r2SCAN on r2SCAN+rVV10 geometries run on clean (0001) surface of ruthenium, adsorbed product of the step BCl3 → BCl2* + Cl*, θ = 0.99 nm⁻² (remark: the product may have lower forms) finished: work function of the adsorbate-covered surface = 4.82 eV
ωB97M-V//ωB97X-D3(BJ) run on gaseous GaMe2(nPr), name: dimethyl(propyl)gallium finished: C(2p) character of the hole left by vertical ionisation = 71 %, H(1s) character of the hole left by vertical ionisation = 12 %, Ga(4p) character of the hole left by vertical ionisation = 10 %, RMS radius of the orbital vacated by vertical ionization = 2.0 Å
rev-vdW-DF2 run on MoCl5 on an otherwise clean W(110) surface, coverage 0.88 per nm², reacted: split into MoCl2 (on W) and 3 × Cl (on W), 3 Mo-Cl bonds opened (remark: the same calculation in r2SCAN+rVV10 missed its lab check; other products may be lower) finished: reactive adsorption energy relative to the gas-phase molecule (negative = exothermic) = -8.49 eV
r2SCAN+rVV10 run on lone indium adatom on the bare (-111) facet of monoclinic-phase HfO2, unreacted on the surface (remark: this method missed its lab check) finished: Eb = E_slab + E_atom − E_slab+atom = 1.54 eV
r2SCAN+rVV10 run on non-crystalline Si3N4 with 4.3 surface NH2 and 4.3 surface NH per square nanometer, (cyclopentadienyl)tris(dimethylamido)hafnium adsorbed on a full inhibitor layer of butyltrihydroxysilane (bound by Si(nBu)(OH)3 + NH2* → SiC4H11O3* + NH3; 3.4 per nm²), in-plane cell area 1.16 nm² (remark: not checked against measurements; one patch of a glass that a learned potential made; the slab has a lower form) finished: energy of molecular adsorption, with negative values meaning bound = -0.73 eV
DD-PBE0 on HSE06 geometries run on ZB GaAs, O substituting for As (O_{As}), charge 0, spin 1/2, about C3v symmetry, nucleus: As with 4 Ga at 2.45 to 2.48 Å, 8.33 Å from the atom with the most spin, mean of 6 alike (remark: this charge is never the stable one; the isotropic part lacks core polarization) finished: isotropic hyperfine coupling to arsenic-75 = 9.59 MHz, ⁷⁵As anisotropic hyperfine constant b (A∥ = a + 2b) = 0.85 MHz
ωB97M-V/SMD//B3LYP-D4 with no outer waters run on reaction [TeCl4(H2O)2] + Cl⁻ ⇌ [TeCl5]⁻ + 2 H2O in aqueous solution (remark: this method missed its lab check; the method's mean absolute error on like measurements is 8.1 log units) finished: log₁₀ K_bind (25 °C) = 11.6, standard free energy of reaction (ΔG°_r, 25 °C) = -66.0 kJ/mol
GGA-PBEsol run on Hf segregated at the Σ3 (111)[1-10] symmetric tilt grain boundary in fcc Cu, Γ = 1/0.66 atoms/nm² (remark: the same calculation in r2SCAN missed its lab check) finished: energy change on moving the solute from a substitutional site in bulk Cu to the most stable segregation site = 0.05 eV
r2SCAN+rVV10//rev-vdW-DF2 run on cyclo[CCCHCHCH]* → CHCHCHCC* on the Al-terminated (110) slab of Al3Ta (remark: not checked against measurements) finished: energy of reaction with all species adsorbed separately = 0.20 eV
RPBE on r2SCAN geometries run on VN (P-6m2), Co diffusion by exchange with a vacancy, substituting for V, as a complex with a vacant V site (remark: the same calculation in r2SCAN missed its lab check) finished: Q at fixed vacancy concentration = 1.86 eV
r2SCAN meta-GGA run on interstitial hydrogen in amorphous indium tungsten oxide (In:W = 14:1), q = -1, H attached to an O that binds In at 2.19 Å, 2.36 Å and 2.38 Å, with the second-nearest O 2.3 Å from H (remark: a learned potential made the glass; this method's wavenumbers just missed their lab check) finished: harmonic O–H stretch wavenumber = 3691 cm-1, O-H bond length = 0.968 Å, H Bader charge = 0.57 e
r2SCAN meta-GGA run on amorphous multicomponent oxide with In, Ga and Zn cations in a mole ratio of 5:1:3, O atom (bonded to 2 In and 2 Zn; 2.34 Å from the defect) at interstitial H (charge -1; as H on metal; nearest metals In at 1.8 Å, Zn at 1.9 Å, In at 2.3 Å, Ga at 2.5 Å and Zn at 3.4 Å) (remark: not checked against measurements; a learned potential made the glass; usually not the lowest form at this charge; without the cell's charged background, about 0.2 eV higher per unit of positive charge; with the core hole its sign may differ) finished: initial-state ΔBE(O 1s) vs. the O mean in the defect-free film = 0.07 eV, O 1s binding energy shift without final-state effects, relative to the same atom in the absence of the defect = -0.28 eV
PBE0-D3(BJ)/SMD//B3LYP-D4 run on HF2⁻-induced cleavage in water of the Si-Si bond in the SiF-Si dimer of a silicon cluster model (a nine-atom Si(100) cage plus H caps), 3 additional explicit water molecules, 1 M etchant, associative mechanism (remark: this method missed its lab check) finished: ΔG of the reactant complex vs. separated reactants (25 °C) = 32.3 kJ/mol, Gibbs free energy change at 25 °C from the separated reactants to transition state 1 (Si-F bond-forming step) = 51.9 kJ/mol, free energy of intermediate 1 (adduct) at 25 °C with respect to the separated reactants = 34.7 kJ/mol, ΔG(separated reactants → TS2) for Si–Si bond cleavage at 25 °C = 47.5 kJ/mol, Gibbs free energy of the second intermediate (bond cleaved, new group on the central atom) relative to the separated reactants at 25 °C = 53.0 kJ/mol, free energy of TS3 with respect to the isolated reactants at 25 °C for Si–O bond formation with 2 hydrogen transfers = 67.7 kJ/mol
r2SCAN meta-GGA run on one H substituting for O in amorphous In-Ga-Zn oxide (In:Ga:Zn = 1:1:4), charge state +1, H bonded to Ga (1.65 Å) and Zn (1.81 Å), closest O 2.81 Å away from H (remark: a learned potential made the glass; this method's wavenumbers just missed their lab check) finished: top harmonic frequency among the H vibrations = 1584 cm-1, H Bader charge = -0.45 e
scalar-relativistic Hartree-Fock run on isolated neutral Tl–Tl diatomic system, lowest-energy state found, separate α and β spatial orbitals (remark: unlike r2SCAN's) finished: excess of α over β electrons at an interatomic distance of 0.6 Å = 4
GGA-PBEsol run on polar orthorhombic (Pca21) ZrO2 with Gd on 6.25% of the cation sites and compensating vacancies on 1.56% of the O sites, (001) film at +2% biaxial strain, one quasi-random Zr30Gd2O63 cell, single domain, axis 1 the long one and 3 along the polarization as counted from fluorite (remark: not checked against measurements) finished: second-order elastic constant C11 = 255 GPa, second-order elastic constant C22 = 336 GPa, second-order elastic constant C33 = 333 GPa, second-order elastic constant C23 = 111 GPa, second-order elastic constant C13 = 85 GPa, second-order elastic constant C12 = 84 GPa